[RPBE//r2SCAN+rVV10] bulk ZrF4 [C2/c], etch reaction ZrF4(s) + HI(g) → ZrF3I(g) + HF(g) (remark: only r2SCAN+rVV10 has a lab check's verdict): overall reaction energy per atom removed = 0.73 eV
[RPBE//r2SCAN+rVV10] InF3(01-12) slab, reaction In* + 3 F* + CO(g) → In vacancy + InF3(CO)(g) at a top In atom (originally bonded to 6 F), 1.17 nm² cell (remark: not checked against measurements): overall reaction energy per atom removed = 3.03 eV
[RPBE//r2SCAN+rVV10] (0001) surface of fluorinated α-Al2O3, 10.2 F atoms/nm², reaction Al* + 3 F* + 2 CO(g) → Al vacancy + AlF3(CO)2(g) at a top Al atom (originally bonded to 3 F and 3 O), in a rebuilt form of the surface, 1.37 nm² cell (remark: not checked against measurements; the starting site has a lower form; the surface has many rebuilt forms, and lower ones may exist): overall reaction energy per atom removed = 2.13 eV
[HSE06-D3(BJ)//r2SCAN+rVV10] bulk ZrF4 crystal [C2/c], etch reaction ZrF4(s) + 3 HCl(g) → ZrFCl3(g) + 3 HF(g) (remark: only r2SCAN+rVV10 has a lab check's verdict): overall reaction energy per atom removed = 2.72 eV
[RPBE//r2SCAN+rVV10] fluorinated wurtzite ZnO(10-10) with 11.9 F/nm², reaction Zn* + 2 F* + SiBr4(g) → Zn vacancy + ZnFBr(g) + SiFBr3(g) at a top Zn atom (originally bonded to 4 F and 1 O), 1.34 nm² cell (remark: r2SCAN+rVV10 missed its lab check on which materials etch; the surface is metastable, as it has a lower form): overall reaction energy per atom removed = 0.16 eV
[HSE06-D3(BJ)//r2SCAN+rVV10] bare bixbyite In2O3(111), reaction In* + 3 HCl(g) + 2 CO(g) → In vacancy holding 3 H + InCl3(CO)2(g) at a top In atom (originally bonded to 5 O), 1.78 nm² cell (remark: not checked against measurements): overall reaction energy per atom removed = -2.09 eV
[ωB97M-V//r2SCAN+rVV10] bulk AlF3 [R-3c], etch reaction AlF3(s) + CH3CN(g) → AlF3(CH3CN)(g) (remark: only r2SCAN+rVV10 has a lab check's verdict): overall reaction energy per atom removed = 1.85 eV
[r2SCAN+rVV10] 5-fold site on the ScF3(100) surface, reaction Sc* + 3 F* + Si(CH3)3(OCH3)(g) → Sc vacancy + ScF2(OCH3)(g) + SiF(CH3)3(g) at a top Sc atom (originally bonded to 5 F), 1.62 nm² cell (remark: this method missed its lab check on which materials etch; the vacancy's form may be peculiar to r2SCAN+rVV10): overall reaction energy per atom removed = 5.36 eV
[HSE06-D3(BJ)//r2SCAN+rVV10] NiCl2(10-14) with one added NiCl2 unit, reaction Ni* + 2 Cl* + 2 Hacac(g) → Ni(acac)2(g) + 2 HCl(g) at the added Ni atom (originally bonded to 4 Cl), 1.44 nm² cell (remark: r2SCAN+rVV10 missed its lab check on which materials etch; another spin state is close in energy): overall reaction energy per atom removed = 1.17 eV
[RPBE//r2SCAN+rVV10] bulk Ga2O3 crystal [C2/m], etch reaction 1/2 Ga2O3(s) + 3 HCOOH(g) → Ga(HCOO)3(g) + 1.5 H2O(g) (remark: only r2SCAN+rVV10 has a lab check's verdict): overall reaction energy per atom removed = -0.04 eV
[r2SCAN+rVV10] fluorinated m-HfO2(-111) with 18.3 F/nm², reaction Hf* + 4 F* + Hacac(g) → Hf vacancy + HfF3(acac)(g) + HF(g) at a top Hf atom (originally bonded to already come out onto the surface, 6.3 Å from its site, and has 6 F), in a rebuilt form of the surface, 1.31 nm² cell (remark: this method missed its lab check on which materials etch; the surface has many rebuilt forms, and lower ones may exist; the surface is metastable, as it has a lower form): overall reaction energy per atom removed = 2.55 eV
[ωB97M-V//r2SCAN+rVV10] amorphous HfF4, reaction Hf* + 4 F* + SiH4(g) → Hf vacancy + HfHF3(g) + SiH3F(g) at a top Hf atom (originally bonded to 6 F), 1.39 nm² cell (remark: r2SCAN+rVV10 missed its lab check on which materials etch; one site of one small amorphous model): overall reaction energy per atom removed = 3.95 eV